Calculations on one impact of a neutral 50 eV Ar atom on clean Si(100)-p(2×2) with buckled dimers (normal impact, in-plane distance from the aim point 1.79 Å for outermost-layer Si and 0.84 Å for Si at depth 1.4 Å, sample at 0 K, depths referenced to the topmost host atom, negative outward) with r²SCAN molecular dynamics (remark: one trajectory, not a mean) yield an E_kin of the slab at 0.8 fs of 0.00 eV, an E_kin of the slab at 5 fs of 0.00 eV, an E_kin of the slab at 9.2 fs of 0.00 eV, an E_kin of the slab at 13.4 fs of 0.04 eV, an E_kin of the slab at 17.8 fs of 0.27 eV and an E_kin of the slab at 22.3 fs of 1.16 eV.

With rev-vdW-DF2, we obtain for Bi_Ga in free-standing monolayer GaSe (remark: such values missed their lab check) an ε(2+/+) − E_v of -0.38 eV, an E_c − ε(2+/+) of 2.24 eV, a defect level ε(+2/+1) with respect to the vacuum level of -6.39 eV, an ε(+/0) − E_v of 0.20 eV, an E_c − ε(+/0) of 1.66 eV and a defect level ε(+1/0) with respect to the vacuum level of -5.82 eV.